Ca2Cu5Al12 [R-3m, No. 166] was studied in r2SCAN meta-GGA, where its reflectance (450 nm) equals 72 %, its reflectance (550 nm) equals 73 %, its reflectance (633 nm) equals 72 % and its reflectance (650 nm) equals 72 %.

Within r2SCAN+rVV10, C13H13Br3O3 [P-1, No. 2] is found to have an electron effective mass of 8.40 electron masses.

ZrNbTe4 [P2/m, No. 10] was studied in r2SCAN+rVV10, where its electrons per atom (filled shells, Zr 4d) equals 3.0, its band centre from the Fermi level (filled shells, Zr 4d) equals -2.79 eV, its electrons per atom (filled shells, Nb 4d) equals 4.2, its band centre from the Fermi level (filled shells, Nb 4d) equals -2.70 eV, its electrons per atom (filled shells, Te 5s) equals 1.8 and its band centre from the Fermi level (filled shells, Te 5s) equals -11.34 eV.

Gd2(CN2)NI [Cmmm, No. 65] was studied in r2SCAN meta-GGA, where its elastic constant (C44) equals 30.0 GPa, its elastic constant (C55) equals 33.1 GPa and its elastic constant (C66) equals 47.2 GPa.

Ni6PdCu5 [Immm, No. 71] was studied in r2SCAN meta-GGA, where its formation energy equals 0.07 eV per atom.

Within r2SCAN+rVV10, Ac2RhBr [R-3m, No. 166] is found to have a states at the Fermi level per eV per atom of its element (Ac 6d) of 0.26, a states at the Fermi level per eV per atom of its element (Ac 5f) of 0.037, a states at the Fermi level per eV per atom of its element (Rh 4d) of 0.035 and a states at the Fermi level per eV per atom of its element (Br 4p) of 0.010.

Within HSE06 hybrid DFT, CsGeON [Pca21, No. 29] is found to have a calculated least direct gap of 4.22 eV and a calculated band gap with spin-orbit coupling of 4.19 eV.

Within r2SCAN+rVV10, CeInTe2 [R-3m, No. 166] is found to have a formation energy of -1.14 eV per atom.